Calculated properties

- SrSn₂Se₃ (space group Immm), (101) facet, top layer SnSe, then SrSe, from the bulk band edges: DFT-HSE06 electron affinity χ 3.30 eV
- CaSb2O4 (space group C2/m), (100) surface, ending in Sb over SbO2, from the bulk band edges: DFT-HSE06 electron affinity χ 1.87 eV
- Y₃VO₇ (space group C222₁), (110) facet, top layer O, then O and O, from the bulk band edges: DFT-r2SCAN electron affinity χ 4.70 eV
- AgAlTeSe (space group I2₁2₁2₁), (101) facet, top layer Te, then Al, from the bulk band edges: DFT-HSE06 electron affinity χ 4.02 eV